First-principles data

When the KTlS(100) surface [P2₁/m, monoclinic] (slab thickness = 16.7 Å) is calculated with vdW-DF3-opt1, the ionization energy is 3.6 eV.
We ran PBEsol on the NbGaF₆(001) surface [Fm3̄m, cubic] (slab thickness = 9.0 Å) and found that its ionization energy is 7.5 eV.
When a (112̄0)-oriented film of HgBiAs (roughly 8 Å in thickness, outermost Hg sites occupied by Zn) is calculated with PBEsol, the ionization energy is 4.2 eV.
We ran r²SCAN on the (100) surface of Ag2ClBr [Fmm2] (16.8 Å film) and found that its ionization energy is 6.4 eV.
We ran HSE06 on the Mg₂NiO₃(112̄0) surface [P3̄m1, trigonal] (slab thickness = 7.5 Å) and found that its ionization energy is 5.0 eV.
We ran r²SCAN on a sheet of ZrBrCl and found that its ionization energy is 4.6 eV.
When the SrPbSe₂(110) surface [P4/mmm, tetragonal] (slab thickness = 15.4 Å) is calculated with HISS+SOC, the ionization energy is 4.6 eV.
When a 2D slab of WSe₂ is calculated with HSEsol, the ionization energy is 5.6 eV.
We ran PBEsol on the (100) surface of KAlTi2O6 [C2/c] (8.4 Å film) and found that its ionization energy is 4.8 eV.
We ran LDA on the (10-10) surface of InGa3Al2N6 [P31m] (4.8 Å film) and found that its ionization energy is 5.9 eV.
We ran SG4 on the pyrite-type PbO₂(110) surface (slab thickness = 5.7 Å) and found that its ionization energy is 6.4 eV.
We ran LDA on the SrBe₂PAs(100) surface [I4mm, tetragonal] (slab thickness = 3.7 Å) (remark: doubtful: the cells may differ in a second way, such as a distortion that only some of them made, so their differences needn't come from the stated change) and found that its ionization energy is 4.7 eV.
We ran HSE06 on the Cd₃ZnS₃Te(112̄0) surface [R3m, rhombohedral] (slab thickness = 4.1 Å) and found that its ionization energy is 5.9 eV.
When the beta-Ag₂CdI₄(101) surface [I4̄2m, tetragonal] (slab thickness = 22.7 Å) is calculated with PBEsol, the ionization energy is 5.9 eV.
We ran r²SCAN on the TlAuI₆(100) surface [C2/m, monoclinic] (slab thickness = 14.7 Å) and found that its ionization energy is 6.0 eV.
We ran r2SCAN+D3(BJ) on the Sr₅CaO₆(010) surface [C2/m, monoclinic] (slab thickness = 10.8 Å) and found that its ionization energy is 3.1 eV.
We ran HSE06 on a (101)-oriented film of EuAgSeF (≈11-Å-thick layer) and found that its ionization energy is 4.8 eV.
When a 2D slab of Sb₂STe₂ [Pm, monoclinic] (1-layer slab) is calculated with r2SCAN+D3(BJ) (remark: doubtful), the ionization energy is 5.5 eV.
When a 2D slab of TiS₂I₂ [P1̄, triclinic] (layer count 2) is calculated with LDA, the ionization energy is 6.0 eV.
When phosphorus incorporated on the arsenic sublattice (P_As) in a sheet of GeAsSe (1/12 substitution) is calculated with PBEsol, the ionization energy is 4.7 eV.
When the (001) surface of CaBiO2Cl [P21/m] (14.9 Å film) is calculated with PBEsol, the ionization energy is 4.8 eV.
We ran HSE06 on the CaGa₂SiN₄(100) surface [I4̄2m, tetragonal] (slab thickness = 7.4 Å) and found that its ionization energy is 6.0 eV.
We ran SCAN+rVV10 on the Cs₃H₂F(001) surface [Immm, orthorhombic] (slab thickness = 6.5 Å) and found that its ionization energy is 3.0 eV.
When a 2D slab of CrAlSe₃ [P2₁/m, monoclinic] (1-layer slab) is calculated with r2SCAN+rVV10, the ionization energy is 6.0 eV.
When the Hg₃ZnSe₂Te₂(112̄0) surface [R3m, rhombohedral] (slab thickness = 8.8 Å) is calculated with r²SCAN, the ionization energy is 5.4 eV.
When the Cd₃O₂Cl₂(001) surface [P2₁/c, monoclinic] (slab thickness = 6.0 Å) is calculated with r²SCAN, the ionization energy is 6.8 eV.
When the CsRbSb₂S₄(100) surface [C2, monoclinic] (slab thickness = 11.8 Å) is calculated with r²SCAN, the ionization energy is 4.8 eV.
We ran LDA on the ScBi₃O₆(010) surface [P2₁/c, monoclinic] (slab thickness = 6.2 Å) and found that its ionization energy is 5.8 eV.
We ran r2SCAN+D3(BJ) on a 2D slab of NbS₂Br₂ [C2/m, monoclinic] (layer count 2) and found that its ionization energy is 5.8 eV.
We ran r²SCAN on the double perovskite Sr₂CuOsO₆(100) surface (slab thickness = 5.3 Å) and found that its ionization energy is 4.6 eV.
When the SrSnS₂(010) surface [P2₁/m, monoclinic] (slab thickness = 4.1 Å) is calculated with HSE06, the ionization energy is 4.9 eV.
When the CaMgGe(100) surface [Pnma, orthorhombic] (slab thickness = 18.5 Å) is calculated with r²SCAN, the ionization energy is 2.1 eV.